Computed values

Formula, Symmetry, Case, Theory, Remark, Formation energy with Fermi level in mid gap [eV]
Ba2ZnO3, C2/c, "Cl on O's site, site 8f at 0.18 0.33 0.87, in the growth that favours it most", r2SCAN with HSE06 band edges, further charges may be stable, 1.09